| compound | space group | system | measured | method | result |
|---|---|---|---|---|---|
| monoclinic CrVCl₄ | #15 | - | - | PBE+U | ρ_calc 2.75 g/cm3 |
| tetragonal silver mercury iodide | - | gap: HSE06, wavelength: 450, thickness: 500 | - | r²SCAN+rVV10 with independent particles and HSE06's gap | variation of the optical absorption onset with polarisation 0.06 eV; abs. coeff. (450 nm) 7.17 per μm; maximum theoretical power conversion efficiency (PCE) of a solar absorber layer 500 nm thick 17.4 %; electronic contribution to the relative permittivity at the independent-particle level 5.18 |
| monoclinic RbCu₃O₂ | #15 | - | - | r2SCAN | electronic part of the relative permittivity at the r²SCAN level 4.17 |
| tetragonal Eu₂Lu₄Zn₃Al₃ | #139 | - | - | r2SCAN | largest site-resolved magnetic moment 6.87 Bohr magnetons; saturation magnetisation μ_0M_s 0.00 T; abs(P(EF)) 0.0 %; energy of the lowest non-ferromagnetic order relative to the ferromagnetic state -11 meV per magnetic atom |
| orthorhombic diamminenickel(II) iodide | #44 | - | Ni(NH3)2I2 (phase not stated): formation enthalpy -350 kJ/mol (single crystal) | HSE06+D3 | enthalpy of formation -0.49 eV per atom |
| monoclinic K₄As₂O₇Br₂ | #5 | - | - | GW (G0W0 from HSE06) | calculated VBM–CBM gap 4.85 eV |
| hexagonal Ta₂NbN₃ | #189 | - | - | r2SCAN | ρ_calc 12.09 g/cm3; cohesive energy Ec 7.48 eV per atom; N(EF) 0.10 per eV per atom |
| tetragonal KEuO₂ | #122 | - | - | the free ion's multiplets | free-ion μ_eff of the f ion at 300 K 3.1 Bohr magnetons |
| orthorhombic Sc₃RuC₄ | #71 | - | - | PBE | elastic shear modulus 112 GPa; E 279 GPa |
| orthorhombic distrontium silicide | - | - | - | r2SCAN | ρ_calc 3.37 g/cm3; energy relative to competing phases -35 meV atom⁻¹; cohesive energy Ec 3.22 eV per atom |
| LiLa3MnSb4 | I212121 | - | - | r2SCAN | net spin moment 0.00 μB/atom |
| Ni3Al | Fm-3m | - | - | r2SCAN | volume per atom 11.0 A^3/atom |
| K2Si5S11 | P1 | - | - | r2SCAN | volume per atom 23.4 A^3/atom |
| tetragonal Cs₄Pb₉ | #107 | - | - | r2SCAN | volume per atom 47.7 A^3/atom |
| monoclinic Ba₃SiO₂ | #6 | - | - | r2SCAN | ρ_calc 5.09 g/cm3; energy relative to competing phases 15 meV atom⁻¹; cohesive energy Ec 4.79 eV per atom |
| orthorhombic Cs₂KP | #59 | - | - | DD-RSH-CAM with spin-orbit coupling | calculated difference between the lowest direct and fundamental band gaps (E_dir − Eg) in DD-RSH-CAM 0.30 eV |